Computed values

When SnGe3S2Se2 (space group Pm) (+2.4% biaxial strain in the (001) plane) is calculated with optB88-vdW, the average volume per atom is 25.7 A^3/atom.
We ran PET-OMat-S (machine-learned potential) on Ga3AlN2P2 (space group Cm) (-2.4% uniaxial strain along [010]) and found that its average volume per atom is 15.5 A^3/atom.
When monoclinic InGaAlSb3 (space group No. 8) is calculated with PET-MAD-S 1.6 (machine-learned potential), the average volume per atom is 31.0 A^3/atom.
We ran GGA-PBE on Mg3Zn5O8 (space group P3m1) (+2% uniaxial strain along [1-100]) and found that its average volume per atom is 12.4 A^3/atom.